Calculated properties

Calculations on an O atom (bonded to 2 In, 1 Ga and 1 Zn; 3.98 Å from the defect) at an O vacancy holding one H (charge +1; as H on metal; the missing O was bonded to 1 In and 2 Ga; nearest metals Ga at 1.7 Å, Ga at 2.2 Å, In at 2.3 Å, In at 3.0 Å and Zn at 3.4 Å) in a-In–Ga–Zn–O with cation ratio In:Ga:Zn = 2:1:1 with LAK on r2SCAN geometries (remark: such values missed their lab check; a learned potential made the glass) yield a nuclear quadrupole coupling constant C_Q of ¹⁷O of -3.40 MHz.
With LAK with a full core hole on r2SCAN geometries, we obtain for an O atom (neighbours Ga at 1.87 Å (which has 4 O), In at 2.18 Å (6 O), In at 2.28 Å (6 O), In at 2.31 Å (6 O)) in a-In–Ga–Zn–O with cation ratio In:Ga:Zn = 3:2:1 (defect-free, melt-quenched sample 5, broadened by 1 eV, energy scale aligned to the experimental peak of ZnO) (remark: not checked against measurements; a learned potential made the glass) an oxygen K-edge photoabsorption cross section at peak 1 of 2 of 1.24 Mb and a σ_peak (O K-edge, 2nd of 2 peaks) of 0.82 Mb.
Calculations on C on N's site with added H near the interface of Al2O3 on GaN(0001) (4.1 Å deep in GaN, interface 1, Ga-face (0001) GaN/Al2O3) with HISS (remark: one site in one model; not checked against measurements) yield a passivation energy ΔE_pass w.r.t. molecular H2 at E_F − E_VBM = E_g/2 in GaN (< 0 if exothermic) of -0.23 eV.
Calculations on an ordered monolayer of the carboxylic acid C11H5F17O2 (R-COOH → RCOO* + ½ H2, R = 1H,1H,2H,2H-perfluorodecyl) on pristine (100) face of ZrN (3.82 × 10¹⁴ molecules/cm², 2 per cell) with optB88-vdW on rev-vdW-DF2 geometries (remark: not checked against measurements) yield a grafting energy per molecule from the vapour onto the ungrafted surface (favourable when negative) of -4.21 eV.
With r2SCAN + T-matrix and Boltzmann transport, we obtain for the point defect Pb_In in bixbyite In2O3 (C2 site of the In sublattice, net charge +1, 1x10^20 defects per cm^3, ignoring scattering by free electrons and holes) (remark: this method missed its lab check on dopants that give free carriers; the defect's scattering is probably a little low) a lattice thermal conductivity suppression (1 − κ_L/κ_L,0) at 300 K of 8.2 % and a Δ(1/κ) at 300 K of 6.7 m K/kW.
With DD-PBE0 on HSE06 geometries, we obtain for the Sn_Si-Li_i complex in low quartz (SiO2) (charge 0, spin 1/2, about C1 symmetry, nucleus: Si with 4 O at 1.59 to 1.62 Å, 3.22 Å from the atom with the most spin) an atomic spin population (Voronoi partitioning) of 0.003 electrons.
Calculations on the reaction Hf-O + H2 → Hf-H + H-O of one molecule with one Hf-O bond in Hf2Si2O5N2 in non-crystalline form (at one 2.11 Å bond picked for a low product, with the attacked Hf bonded to 4 O and 2 N, and the leaving O to 3 Hf at angles of 91° and 122° to the bond) with PBE0-D3(BJ) on r2SCAN+rVV10 geometries (remark: not checked against measurements; a learned potential made the glass; the search is unsure in glasses with a metal) yield an energy of the pre-reaction complex relative to the gas-phase molecule and the bare glass of 0.77 eV.
With HSE06-D3(BJ)//r2SCAN+rVV10, we obtain for the ligand transfer F* + Hhfac → hfac* + HF, which hands hfac to a top Hf atom (originally bonded to 6 F) on (-111) surface of HfF4 (1.78 nm² supercell) (remark: not checked against measurements) an energy of the most stable bound state found, relative to the separated reactants of -1.33 eV and a ΔE (most strongly bound state found → separated products) of 0.82 eV.
With DFT-r2SCAN, we obtain for F-doped α-Ga2O3 (R-3c) with 2.08% of the O sites substituted (1.3×10²¹ cm⁻³) (periodically repeated neutral dopants, lattice constants fixed at the undoped r2SCAN values, no SOC) (remark: the same calculation in HSE06 missed its lab check) a computed band gap change of the undoped host at the same electron concentration in a jellium background of -0.018 eV, an electron optical mass in the jellium-doped pure host at equal carrier density of 0.437 mₑ and a bare plasma frequency ω_p of the dopant-free host with equally many electrons in jellium of 2.02 eV.
Calculations on the reaction SiH3CH3* → SiH2CH3* + H* on Ni/Si-terminated NiSi(111) precovered with 1.9 dmap per nm² (1.54 nm² cell, dmap: 1-dimethylamino-2-propoxide) with harmonic transition-state theory on rev-vdW-DF2 (remark: this method missed its lab check on clean surfaces' barriers; an adsorbed state may be short-lived; the layer has a lower arrangement that the search missed; the saddle has no imaginary mode on a rigid slab; the barrier may be too low, as DFT didn't follow the whole path) yield a log10 of the rate constant of the forward reaction in s⁻¹ at 200 °C of 11.5, a log10 of the rate constant of the forward reaction in s⁻¹ at 300 °C of 11.4 and a log10 of the rate constant of the forward reaction in s⁻¹ at 400 °C of 11.4.
Calculations on O-doped AlSb (F-43m, 6.25% of Sb sites substituted, 1.1×10²¹ cm⁻³) (q = 0 dopants in a periodic supercell, undoped-host r2SCAN+rVV10 lattice parameters, 3m site symmetry, scalar-relativistic) with LAK on r2SCAN geometries (remark: not checked against measurements) yield a computed mean energy of the lowest majority-spin impurity band in the gap above the valence band edge of 0.37 eV, a computed bottom of the lowest majority-spin impurity band in the gap, above the valence band edge of 0.12 eV, a computed upper edge of the lowest impurity band for majority spin in the forbidden gap relative to the valence-band top of 0.44 eV, an occupancy of the lowest majority-spin impurity band in the band gap of 100 %, an oxygen share of the lowest majority-spin impurity-derived band in the band gap of 7 % and a percentage of the lowest majority-spin in-gap impurity band on the neighbors of O of 28 %.
With r2SCAN with semicore states, we obtain for an O atom (bonded to 2 In and 1 Zn at 1.95 to 2.13 Å) in a-In–Ga–Zn–O with cation ratio In:Ga:Zn = 2:1:2 (defect-free, melt-quenched sample 7) (remark: such values missed their lab check; a learned potential made the glass) a nuclear quadrupole coupling constant C_Q of ¹⁷O of 3.39 MHz.
Calculations on an isolated 1.28 nm thick (0001) slab of hexagonal WC in P-6m2 (ordered array of 6.8 fluorine adatoms per nm² on the upper face of 9 atomic layers ending in tungsten on both sides) with RPBE on rescaled r2SCAN geometries (remark: not checked against measurements) yield a fluorine adsorption energy ΔE_ads per adatom (referenced to ½ F2, negative if favorable, without zero-point correction) of -3.45 eV.
With DD-PBE0 on HSE06 geometries, we obtain for the Bi_Si-C_Si complex in Si (charge 0, spin 1/2, about C3v symmetry, nucleus: Si with 4 Si at 2.33 to 2.36 Å, 6.46 Å from the atom with the most spin, mean of 3 alike) (remark: the isotropic part lacks core polarization) a ²⁹Si isotropic hyperfine coupling constant of -2.69 MHz and an axial component b of the ²⁹Si hyperfine tensor (A∥ = a + 2b) of -0.72 MHz.
With PBEsol on rescaled r2SCAN geometries, we obtain for P trapped at a vacancy of Al in Ni2Al3 in P-3m1 (the lowest of the inequivalent Al sites, P next to 5 Ni and 6 Al, including the vacancy's formation, P taken from P2 gas, removed Al referred to the pure element) (remark: not checked against measurements) a heat of solution without zero-point correction of -0.84 eV and a heat of solution with the ZPE correction calculated in r2SCAN of -0.82 eV.
Calculations on the recoil ejection of O from the surface of pristine Ru(10-10) after an uptake of 1.1 O atoms nm⁻² (6.261 eV primary knock-on atom O in the topmost position, 3 O–Ru bonds to the slab, directed along the normal toward vacuum, 0.92 nm² cell, 0 K, one simulation) with r2SCAN molecular dynamics yield a mag. moment on the O (atomic spheres, 6.44 fs) of 0.03 μB, a mag. moment on the O (atomic spheres, 14.37 fs) of 0.83 μB, a mag. moment on the O (atomic spheres, 24.67 fs) of 1.10 μB, a mag. moment on the O (atomic spheres, 37.63 fs) of 1.27 μB and a mag. moment on the O (atomic spheres, 53.37 fs) of 1.36 μB.
Calculations on interface diffusion of S along the Rh(111)‖3C-SiC(111) coincidence interface (Si-terminated 3C-SiC) (commensurate 4:3 interface supercell, rotated 30°, SiC strained 0.7%/0.7%) with DFT-PBEsol (remark: the same calculation in r2SCAN missed its lab check; an idealized interface) yield a segregation energy relative to the most stable site in bulk Rh (negative = favourable) of -0.61 eV.
With r2SCAN with semicore states, we obtain for an O atom (bonded to 3 Ga at 1.83 to 1.89 Å) in amorphous indium gallium oxide with an atomic In:Ga ratio of 1:5 (defect-free, melt-quenched sample 4) (remark: such values missed their lab check; a learned potential made the glass) a nuclear quadrupole coupling constant C_Q of ¹⁷O of 6.50 MHz.
With rev-vdW-DF2, we obtain for the reaction Si2Cl6* → 2 SiCl3* on Si-terminated NbSi2(10-12) precovered with 3.3 N(CH3)2 per nm² (1.53 nm² cell) (remark: this method missed its lab check on clean surfaces' barriers; an adsorbed state may be short-lived; the surface itself rearranges; the layer rearranges into a higher form than its reference, and a lower one may exist; the search may have missed a lower arrangement of the layer; a lower path, on which other bonds change too, may exist; only an estimate, as no saddle converged) a reaction barrier measured from the adsorbed reactant of 1.90 eV.
Calculations on polar orthorhombic (Pca21) HfO2 with Al on 3.12% of the cation sites and H on 1.56% of the anion sites (stress-free, one quasi-random Hf31AlO63H cell, lowest unconstrained path found for polarization reversal in 32 formula units) with HSE06 on r2SCAN+rVV10 geometries yield a computed energy band gap (at the transition state) of 6.21 eV.
With DFT-r2SCAN, we obtain for an In atom (bonded to 6 O; 3.61 Å from the defect) at an O vacancy (charge 0; the missing O was bonded to 2 In and 1 Zn; nearest metals Zn at 1.3 Å, In at 2.1 Å, In at 2.2 Å, Ga at 2.9 Å and Ga at 3.0 Å) in a-In–Ga–Zn–O with cation ratio In:Ga:Zn = 2:1:3 (remark: not checked against measurements; a learned potential made the glass; with the core hole its sign may differ) a ΔE_B(In 1s, initial state) with respect to the pristine-film In average of 0.27 eV and a change in the atom's initial-state In 1s binding energy on introducing the defect of 0.02 eV.
Calculations on the hcp Ru(0001) / 4 atomic planes of W2N (fcc metal with ordered N in half of its octahedral holes)(001) / hcp Ru(0001) junction (films in order from the bottom, supercell of 15/5/15 surface cells, strained ≤ 2.4% to match, close-packed rows of each film at 4° then 4° to those of the film below) with DFT-r2SCAN (remark: this method missed its lab check; an idealized interface; a layer is distorted or partly rebuilt; it has moments that may be an artifact; a lower structure may exist) yield a W_ad of the Ru(bottom)/W2N interface of 4.72 J/m^2.
Calculations on the reaction NiCp(NO)* → Ni(NO)* + (Cp)* on Al/Ni-terminated NiAl(110) precovered with 12.8 Al per nm² (supercell area of 0.94 nm²) with rev-vdW-DF2 (remark: the surface itself rearranges) yield a Ni-C bond length in the transition state (breaking bond) of 2.67 angstrom, a magnitude of the TS imaginary frequency with the slab atoms held fixed of 35 cm-1, a Q_ads^TS (Bader, net) of -4.33 e and a ZPE correction to E_a,fwd of -0.01 eV.
With DFT-r2SCAN, we obtain for a Ga atom (bonded to 5 O; 3.70 Å from the defect) at an O vacancy holding one H (charge -1; as H on metal; the missing O was bonded to 2 Ga and 1 Zn; nearest metals Ga at 1.6 Å, Ga at 1.6 Å, Zn at 2.3 Å, Ga at 2.9 Å and Ga at 3.1 Å) in amorphous gallium zinc oxide with an atomic Ga:Zn ratio of 5:1 (remark: such values missed their lab check; a learned potential made the glass; metals trap two of the electrons; the sign means little, as η is near 1) a nuclear quadrupole coupling constant C_Q of ⁷¹Ga of 9.0 MHz and an asymmetry parameter of the nuclear quadrupole interaction of 1.